First-principles data

formula; symmetry; case; theory; result
CsNb16Si4Te16; No. 83; -; r2SCAN+rVV10, for its lowest face; "surface formation energy per unit area 0.13 J/m2; WF 4.13 eV"
Ni2PtSi6; No. 71; (010)-oriented surface; RPBE; "H adsorption energy (RPBE) 0.01 eV; DFT-RPBE CO adsorption energy -0.90 eV; RPBE adsorption energy of H relative to that of CO 0.91 eV"